When a Br atom (bonded to Hf of the surface; accepting 3 H bonds from O) of reacted HBr (split into Br (on Hf) and H (on O)) on hydroxylated monoclinic HfO2(001), with 7.6 bridging OH per nm² (coverage 0.95 per nm²) is calculated with r2SCAN+rVV10 (remark: other products may be lower), the interatomic distance of the Br-Hf bond (adsorbate to substrate) is 2.81 Å, the smallest hydrogen–acceptor separation in hydrogen bonds donated to this atom by oxygen is 2.43 Å and the vertical offset Δz from the highest non-H atom of the pre-adsorption surface is 1.4 Å.
When gaseous Pt(CO)3(NMe3) (name: tricarbonyl(trimethylamine)platinum) is calculated with ωB97X-D3(BJ), the Hirshfeld charge on Pt is 0.13 e, the Hirshfeld charge on each CO ligand is -0.08 e and the Hirshfeld charge of the N(CH3)3 ligand is 0.11 e.
We ran rev-vdW-DF2//r2SCAN+rVV10 on the etch step (*GeI)(*Si)2SiI → (*Si)2SiI2 + *Ge (I moving from its neighbour; once the site has reacted with 1 I2) on bare Si0.5Ge0.5(100) surface, buckled-dimer p(2×2) phase (simulation box with 1.22 nm² in-plane area) (remark: not checked against measurements; one random arrangement of the alloy; other bonds change too) and found that its reaction energy (to the product, at the best site found) is 2.43 eV.
We ran r2SCAN on HSE06 geometries on a vacancy–Sb defect pair (Vac_Ge–Sb_Ge) in rutile GeO2 [P42/mnm] (charge -2, spin 1/2, about C1 symmetry, nucleus: O with 3 Ge at 1.88 to 1.93 Å, 2.47 Å from the atom with the most spin) and found that its quadrupolar coupling constant χ of oxygen-17 is 6.51 MHz and its net unpaired spin inside the atomic Voronoi polyhedron is 0.090 electrons.
We ran transition-state theory with Eckart tunneling on ωB97M-V//ωB97X-D3(BJ) on the gas-phase proton-transfer reaction MoCl4 + HBr → MoBrCl3 + HCl (remark: this method missed its lab check on rates) and found that its log10(k∞/k_coll) at 100 °C is -11.1, its log10(k∞/k_coll) at 200 °C is -9.4, its log10(k∞/k_coll) at 300 °C is -8.2 and its log10(k∞/k_coll) at 400 °C is -7.4.
We ran r2SCAN molecular dynamics on the recoil ejection of F from the surface of initially bare Mo(110), then modified (added F: 3.6 per nm²) (kick along the outward normal to the F atom, which has 3 F-Mo bonds to the surface and is outermost, 0.84 nm² cell at 0 K) (remark: not checked against measurements) and found that its estimated asymptotic outward kinetic energy of F for an initial recoil energy of 7.875 eV is 2.39 eV.
When a Sn substitutional on W (Sn_W) in CW [P-6m2] is calculated with r²SCAN, the Sn Bader charge is 1.41 e, the local magnetic moment on Sn is 0 μ_B, the trace of the relaxation volume tensor is 5.0 Å^3, the shortest Sn-C interatomic distance is 2.33 Å and the shortest Sn-W interatomic distance is 2.84 Å.
When Na diffusing by the vacancy mechanism in Ni3Si [Pm-3m] (on the Ni sublattice, in a pair with one Ni vacancy) is calculated with optB86b-vdW on r2SCAN geometries (remark: not checked against measurements; an upper bound; activation energies built on it missed their lab check), the migration energy for three-dimensional diffusion is 1.21 eV and the E_saddle,max (solute hops) − E_min (solute–vacancy pair) is 1.20 eV.
We ran rev-vdW-DF2 with HSE06 band edges on B on P's site in Ga3AlP4 [P-43m] (an ordered alloy, with the pure elements as reservoirs) (remark: not checked against measurements) and found that its E_form (EF at midgap) is 2.45 eV and its equilibrium charge state for a mid-gap Fermi level is -2 e.
We ran r²SCAN on 4H-SiC (P63mc) with Be on 1.56% of the C sites (7.6×10²⁰ cm⁻³) (periodic array of neutral dopants, site beside 4 Si (quasi-cubic), at the undoped r2SCAN lattice, site symmetry 3m, no spin-orbit coupling) (remark: not checked against measurements; another form is close in energy, and other methods may prefer it; the valence band edge is ill-defined) and found that its calculated mean position of the majority-spin Be p level in the band gap with respect to the valence band top is 0.62 eV, its calculated minimum energy of the majority-spin Be p impurity band in the band gap, measured from the valence-band edge is 0.51 eV, its calculated upper edge of the majority-spin beryllium p level in the band gap above the valence-band maximum is 0.73 eV, its fractional occupation of the in-gap Be p level in the majority spin channel is 100 % and its share on Be of the majority-spin Be p level in the gap is 27 %.
When CH3NCH2 adsorbed on a silicon-terminated Mo3Si(110) slab precovered with 8.9 carbon atoms per nm² (slab area 1.35 × 10⁻¹⁴ cm² per cell) is calculated with rev-vdW-DF2 (remark: this method missed its lab check on clean surfaces; the surface itself rearranges; may include a further rebuilding of the surface), the adsorption energy, with more negative values meaning stronger binding is -1.46 eV and the adsorption energy difference from the bare surface (positive if weaker) is 0.22 eV.
We ran harmonic transition-state theory on RPBE//rev-vdW-DF2 on the reaction IrCp(CO)2* + H* → Ir(CO)2* + CpH* on Ir(111) (remark: an adsorbate's ring lies on the surface, and has nearly left its metal; the saddle is only one stage's, and another may be higher; a lower path, on which other bonds change too, may exist; DFT didn't follow the whole path) and found that its log10(kf/s⁻¹) at 200 °C, per site at unit coverages is 1.8, its log10(kf/s⁻¹) at 300 °C, per site at unit coverages is 3.9 and its log10(kf/s⁻¹) at 400 °C, per site at unit coverages is 5.3.
We ran PBEsol on HSE06 geometries on a Zr–Zr defect pair (Zr_Al–Zr_Al) in alpha-Al2O3 (charge +1, spin 1/2, about D3 symmetry, nucleus: Al with 6 O at 1.83 to 2.01 Å, 3.51 Å from the atom with the most spin, mean of 6 alike) and found that its quadrupole coupling constant CQ(²⁷Al) is -3.57 MHz and its net unpaired spin inside the atomic Voronoi polyhedron is 0.001 electrons.
We ran r2SCAN with semicore states on an O atom (bonded to 1 In and 2 Ga at 1.82 to 2.13 Å) in amorphous InGaO_x (In/Ga = 1/5) (undefected host, quenched structure no. 3) (remark: such values missed their lab check; a learned potential made the glass) and found that its C_Q (e²qQ/h) of ¹⁷O is 5.41 MHz.
We ran PBEsol ΔSCF on r2SCAN+rVV10 geometries on an N atom (in C11H24HfN3; bonded to H, 2 C and Hf) of reacted HfCp(NMe2)3 (turned into C11H24HfN3 (with H from the slab, on O)) on β-Si3N4(0001) with 6.0 OH and 6.0 NH per nm² (coverage 0.67 per nm²) (remark: its lab check passed, but had no case like this; the surface is metastable, as it has a lower form; other products may be lower) and found that its N 1s BE (vs. E_vac of the adsorbate-free surface, one-point calibration to experiment) is 405.39 eV and its ΔBE(N 1s) vs. the substrate peak is 2.48 eV.
We ran HSE06+D3(BJ) on an O vacancy near the interface of amorphous HfO2 on monolayer WS2 (4.3 Å into the amorphous HfO2 from interface 2, at a site bonded to 4 Hf) (remark: one site in one model; one charge is only metastable; includes a wider rearrangement of the stack; not converged with the cell's size; a lower structure may be missing; this method missed its lab check; includes rebonding) and found that its total mass-weighted displacement, +2/0 is 26.4 amu^½ Å.
When the aqueous conversion of [WO(C2H3O2)(OH)2(H2O)2] (distorted octahedral, doublet, ligand bound by 1 carboxyl O) to [WO(C2H3O2)(OH)2(H2O)] (trigonal bipyramidal, doublet, ligand bound by 1 carboxyl O) (balanced by liquid water; ligand, in any protonation state: acetate) is calculated with PBE0-D3(BJ)/SMD//B3LYP-D4 with no outer waters (remark: not checked against measurements), the standard-state Gibbs free energy change (25 °C) is 10.4 kJ mol⁻¹.
We ran HSE on a Ru substitutional on Zn (Ru_Zn) in sphalerite (SZn) and found that its d_min(Ru–S), q = +2 is 2.23 Å, its displacement of Ru from the lattice site in charge state +2 is 0.05 Å, its d_min(Ru–S), q = +1 is 2.27 Å, its displacement of Ru from the lattice site in charge state +1 is 0.10 Å, its d_min(Ru–S), q = 0 is 2.30 Å and its displacement of Ru from the lattice site in charge state 0 is 0.02 Å.
When a Zn atom (bonded to 4 O; 2.81 Å from the defect) at interstitial H (charge -1; as a hydroxyl; nearest metals Zn at 2.4 Å, Zn at 2.4 Å, Zn at 2.5 Å, Zn at 2.8 Å and In at 2.9 Å) in amorphous multicomponent oxide with In, Ga and Zn cations in a mole ratio of 1:1:2 is calculated with r²SCAN (remark: not checked against measurements; a learned potential made the glass; it may ionize in a larger cell; metals trap two of the electrons, and in HSE06 such forms are almost never as stable as charge +1; includes a lasting rearrangement of the glass; without the cell's charged background, about 0.2 eV higher per unit of positive charge; with the core hole its sign may differ), the Zn 1s BE shift (initial state only) vs. mean Zn BE of the defect-free film is -0.09 eV and the defect-induced initial-state shift in the Zn 1s binding energy of the same atom is 0.03 eV.
When the conversion of SiH3(NH2) and H2O to SiH2(OH)(NH2) and H2 in an aqueous medium (non-ionized species at 1 mol·L⁻¹ in pure water, solvent not modeled explicitly) is calculated with ωB97M-V/C-PCM//B3LYP-D4 (remark: checked against only a few measurements), the free-energy change ΔG from reactants to products at 25 °C is -88.9 kJ mol⁻¹.
When an ordered monolayer of the alcohol C10H5F17O (R-OH → RO* + ½ H2, R = 1H,1H,2H,2H-perfluorodecyl) on pristine TiN(100) (grafting density 3.74 molecules/nm², 2 per simulation cell) is calculated with rev-vdW-DF2 (remark: not checked against measurements), the average reaction energy per adsorbate (uncoated surface and gas as reference, negative = favourable) is -1.89 eV, the area-normalized reaction energy with respect to the uncoated substrate and the vapor (negative values favorable) is -7.1 eV/nm² and the substrate work function before coating is 3.18 eV.
When 2H-MoS2 (P63/mmc) with Nb on 3.12% of the Mo sites (5.8×10²⁰ cm⁻³) (bulk layered crystal, periodic array of neutral dopants, at the undoped r2SCAN+rVV10 lattice, no spin-orbit coupling) is calculated with LAK on r2SCAN+rVV10 geometries (remark: not checked against measurements), the VBM shift upon doping, with host-core alignment is 0.063 eV, the unfolded spectral weight of the valence band maximum is 97 %, the Nb character of the VBM is 2.4 %, the EC(doped) − EC(undoped) with the host cores aligned is 0.026 eV, the CBM spectral weight is 97 % and the Nb share of the CB edge is 0.4 %.
We ran HSE06 on r2SCAN geometries on an O atom (of a hydroxyl; neighbours Zn at 2.13 Å (which has 4 O), In at 2.24 Å (6 O), In at 2.40 Å (5 O); H at 0.990 Å; 0.99 Å from the defect) at interstitial H (charge +1; as a hydroxyl; nearest metals Zn at 2.2 Å, In at 2.6 Å, In at 2.7 Å, In at 2.7 Å and In at 2.9 Å) in amorphous InZnO_x (In/Zn = 1/1) (remark: such values missed their lab check; a learned potential made the glass) and found that its C_Q (e²qQ/h) of ¹⁷O is -4.31 MHz and its EFG asymmetry parameter η is 0.83.
We ran ωB97M-V//ωB97X-D3(BJ) on the gas-phase proton-transfer reaction TaH2(CH3)Cl2 + H2 → TaH3Cl2 + CH4 (remark: this method missed its lab check on transition metals' reaction enthalpies) and found that its molar reaction enthalpy ΔrH at T = 298 K is -21.5 kJ mol⁻¹, its reaction free energy ΔG at 100 °C and 1 bar is -28.8 kJ mol⁻¹, its reaction free energy ΔG at 200 °C and 1 bar is -30.7 kJ mol⁻¹, its reaction free energy ΔG at 300 °C and 1 bar is -32.4 kJ mol⁻¹ and its reaction free energy ΔG at 400 °C and 1 bar is -33.8 kJ mol⁻¹.